Calculated properties

reaction of HF(aq) with the low-k SiOCH model cluster SiF3-CH3 that cleaves the Si–C bond, plus 6 explicit H2O, etchant conc. 1 M, proceeding associatively by ωB97M-V/SMD//B3LYP-D4 (remark: this method missed its lab check) -> Gibbs energy of the reactant complex relative to the separated reactants (25 °C) 30.3 kJ/mol, Gibbs energy of the first transition state relative to the separated reactants (Si-F forms and H transfer, 25 °C) 43.3 kJ/mol, Gibbs energy of the first intermediate relative to the separated reactants (adduct, 25 °C) 11.7 kJ/mol, Gibbs energy of the second transition state relative to the separated reactants (Si-O forms, 25 °C) 52.9 kJ/mol, Gibbs energy of the second intermediate relative to the separated reactants (adduct, 25 °C) 38.9 kJ/mol, Gibbs energy of the third transition state relative to the separated reactants (Si-C breaks and H transfer, 25 °C) 140.1 kJ/mol
the aqueous cleavage of the Ge-N bond of Ge(OH)3-NHGe(OH)3 (a cluster model of the oxidised surface of a nitride of Ge) by H2O2 (keeping its O-O bond), 3 further explicit waters, etchant at 1 mol/L, associative path by r2SCAN-D4/SMD//B3LYP-D4 (remark: this method missed its lab check) -> Gibbs energy of the reactant complex relative to the separated reactants (25 °C) 1.9 kJ/mol, Gibbs energy of the first intermediate relative to the separated reactants (adduct, 25 °C) 33.3 kJ/mol, Gibbs energy of the second transition state relative to the separated reactants (H transfer, 25 °C) 31.6 kJ/mol, Gibbs energy of the second intermediate relative to the separated reactants (adduct, 25 °C) -8.3 kJ/mol, Gibbs energy of the third transition state relative to the separated reactants (Ge-N breaks, 25 °C) 17.5 kJ/mol, Gibbs energy of the product complex relative to the separated reactants (25 °C) -8.6 kJ/mol
the aqueous cleavage of the Si-O bond of Si(CH3)-O at a corner of the cage Si4O6, whose other corners bear H (a cluster model of a low-k organosilicate) by acid hydrolysis with H3O⁺, 3 further explicit waters, etchant at 1 mol/L, direct path with no adduct by LC-ωPBE-D3(BJ)/SMD//B3LYP-D4 (remark: this method missed its lab check; probably too high, as the hydronium must stay beside the bond) -> Gibbs energy of the reactant complex relative to the separated reactants (25 °C) 34.3 kJ/mol, Gibbs energy of the transition state relative to the separated reactants (Si-O forms, Si-O breaks and 2 H transfers, 25 °C) 76.6 kJ/mol, Gibbs energy of the product complex relative to the separated reactants (25 °C) -15.8 kJ/mol
aqueous cleavage of the Si-O bond of Si(OSi(OH)3)2(OH)-OSi(OH)3 (a cluster model of SiO2) by OH⁻, plus 3 explicit H2O, etchant conc. 1 M, proceeding associatively by ωB97M-V/SMD//B3LYP-D4 (remark: this method missed its lab check) -> Gibbs energy of the reactant complex relative to the separated reactants (25 °C) -45.3 kJ/mol, Gibbs energy of the first intermediate relative to the separated reactants (adduct, 25 °C) 16.9 kJ/mol, Gibbs energy of the second intermediate relative to the separated reactants (adduct, 25 °C) -2.7 kJ/mol, Gibbs energy of the third transition state relative to the separated reactants (Si-O breaks, 25 °C) 17.5 kJ/mol, Gibbs energy of the product complex relative to the separated reactants (25 °C) -25.7 kJ/mol
the aqueous cleavage of the In-O bond of In(OH)2(H2O)-OIn(OH)2(H2O) (a cluster model of In2O3) by HF2⁻ with NH4⁺, 3 further explicit waters, etchant at 1 mol/L, its parts already together, a path on which the metal first binds the new group by LC-ωPBE-D3(BJ)/SMD//B3LYP-D4 (remark: this method missed its lab check; includes the metal's uptake of water; the metal may hold too few waters; forms with a further bridge, which can be much lower, were left out) -> Gibbs energy of the reactant complex relative to the separated reactants (25 °C) -57.3 kJ/mol, Gibbs energy of the first transition state relative to the separated reactants (In-F forms, 25 °C) -47.4 kJ/mol, Gibbs energy of the intermediate relative to the separated reactants (with the bond whole and a new group other than water on the metal, 25 °C) -69.9 kJ/mol, Gibbs energy of the product complex relative to the separated reactants (25 °C) -30.1 kJ/mol
aqueous reaction of HF2⁻ with [In(OH)3-OSi(OH)3]⁻ (a cluster representing a silicate of In) that breaks the In–O bond, 3 added explicit waters, c(etchant) = 1 mol/L, via initial addition of the new group to the metal by r2SCAN-D4/SMD//B3LYP-D4 (remark: this method missed its lab check; continuum solvation is poor at so high a charge; includes the metal's uptake of water; the metal may hold too few waters; forms with a further bridge, which can be much lower, were left out) -> Gibbs energy of the reactant complex relative to the separated reactants (25 °C) -13.5 kJ/mol, Gibbs energy of the first transition state relative to the separated reactants (In-F forms, 25 °C) -3.8 kJ/mol, Gibbs energy of the first intermediate relative to the separated reactants (with the bond whole and a new group other than water on the metal, 25 °C) -27.8 kJ/mol, Gibbs energy of the second transition state relative to the separated reactants (In-F forms, 25 °C) -26.2 kJ/mol, Gibbs energy of the second intermediate relative to the separated reactants (with the bond whole and a new group other than water on the metal, 25 °C) -41.0 kJ/mol, Gibbs energy of the third transition state relative to the separated reactants (2 H transfers, 25 °C) -27.3 kJ/mol
the aqueous cleavage of the Si-Cl bond of SiH3-Cl by HF2⁻, 3 further explicit waters, etchant at 1 mol/L, associative path by ωB97M-V/SMD//B3LYP-D4 (remark: this method missed its lab check) -> Gibbs energy of the reactant complex relative to the separated reactants (25 °C) 9.6 kJ/mol, Gibbs energy of the intermediate relative to the separated reactants (adduct, 25 °C) -21.4 kJ/mol, Gibbs energy of the product complex relative to the separated reactants (25 °C) -30.2 kJ/mol
aqueous cleavage of the Sn-O bond of Sn(OH)3-OIn(OH)2(H2O) (a cluster model of an oxide of In, Ga, Zn or Sn, such as IGZO or ITO) by water, hydrolytic cleavage in neat water with 3 additional explicit waters by ωB97M-V/SMD//B3LYP-D4 (remark: this method missed its lab check; includes the metal's uptake of water; the metal may hold too few waters; forms with a further bridge, which can be much lower, were left out) -> Gibbs energy of the reactant complex relative to the separated reactants (25 °C) -95.3 kJ/mol, Gibbs energy of the transition state relative to the separated reactants (Sn-O breaks, 25 °C) -44.0 kJ/mol, Gibbs energy of the product complex relative to the separated reactants (25 °C) -48.5 kJ/mol